- LiCu3 (I4/mmm), (112) surface: r²SCAN work function 4.02 eV
- Sc₄Sb₃Se (R3̄m), (011̄8) face: r²SCAN work function 3.83 eV
- Ho₅Tl₄ (P6₃/mcm), (213̄2) face: GGA-PBEsol work function 3.58 eV
- YPd2Si2 (I4/mmm), (103) surface: r2SCAN+rVV10 work function 4.18 eV
- Li₂RuO₃ (C2/m), (001) face: r²SCAN work function 2.27 eV
- GdCo₂Si₂ (I4/mmm), (001) face: r²SCAN work function 2.69 eV
- Lu2CoGa3 (P-3m1), (01-11) surface: r²SCAN work function 3.64 eV
- TiCoRuAl (F4̄3m), (110) face, treated as non-magnetic: r²SCAN work function 4.52 eV
- Zr₅BN₄ (C2/m), (312̄) face: r²SCAN work function 2.67 eV
- HfPd5 (Cmmm), (010) surface: r2SCAN+rVV10 work function 4.74 eV
- C49 HfGe₂, (001) face: r2SCAN+rVV10 work function 4.30 eV
- Y₂Zn₂Te (P6̄m2), (112̄4) face: r²SCAN work function 3.49 eV
- Co₅Ga (C2/m), (100) face: r²SCAN work function 4.65 eV
- fcc Sc, (110) face: r²SCAN work function 3.26 eV; vs observed: Sc (hcp, P63/mmc): work function 3.5 eV
- La₂SbTe₃ (P4̄m2), (001) face: r2SCAN+rVV10 work function 5.00 eV
- Pd₆Ag₃Ge (P2₁/m), (101̄) face: r²SCAN work function 4.45 eV
- Ta2Si (I4/mcm), (312) surface: r²SCAN work function 4.19 eV
- Ta₂S (Pbcm), (001) face: r²SCAN work function 4.53 eV
- AgPd2PtS4 (P42/m), (101) surface: r²SCAN work function 5.39 eV
- LiPdCu (P3m1), (112̄0) face: r²SCAN work function 3.94 eV
- Ti₂Co₅GaB₂ (P4/mbm), (110) face: r²SCAN work function 4.14 eV
- CeAl₂Ge₂ (P3̄m1), (101̄2) face: r2SCAN+rVV10 work function 4.08 eV
- Lu₃Pt₄ (R3̄), (101̄0) face: r²SCAN work function 3.55 eV
- ScZrSb (I4/mmm), (001) face: r²SCAN work function 2.80 eV
- ScFeB₂ (Pnma), (101) face, treated as non-magnetic: r²SCAN work function 2.68 eV
- GdNiSi₂ (Cmcm), (111) face: r²SCAN work function 4.14 eV
- Sc₃GeSe₂ (Immm), (010) face: r²SCAN work function 3.32 eV
- Ta₃Al (Pm3̄n), (221) face: r²SCAN work function 3.99 eV
- Ti₅Si₂Sb (I4/mcm), (001) face: GGA-PBEsol work function 4.25 eV
- YZrNi₂ (P2₁/m), (112̄) face, treated as non-magnetic: r²SCAN work function 3.62 eV
- Sc2ZrAg (Fm-3m), (110) surface: r²SCAN work function 3.61 eV
- MoRh2 (Pnma), (210) surface: r²SCAN work function 4.71 eV